{"formula": "two parallel WSi2N4 layers sliding from AbBcBbA BcCaCcB to AbBcBbA CaAbAaC registry", "case": "+2% equibiaxial strain, bottom-up stacking notation, uppercase anions", "xc": "r²SCAN+rVV10", "remark": "not checked against measurements", "E_DW (shear wall, FK model) [eV/nm]": 1.764, "line energy of a tensile domain wall in the Frenkel-Kontorova model [eV/nm]": 2.868, "width of a tensile stacking boundary according to the Frenkel-Kontorova model [nm]": 11.03}
{"formula": "bilayer of BiTeCl (Te-Bi-Cl from the bottom) on BiTeCl (Cl-Bi-Te from the bottom) sliding from AcB CaB to AcB AbC stacking", "case": "stacking written from the bottom layer up, anion sites capitalized", "xc": "rev-vdW-DF2", "remark": "not checked against measurements; sensitive to the choice of valence shells", "E_DW (shear wall, FK model) [eV/nm]": 0.557, "line energy of a tensile domain wall in the Frenkel-Kontorova model [eV/nm]": 0.908, "width of a tensile stacking boundary according to the Frenkel-Kontorova model [nm]": 4.24}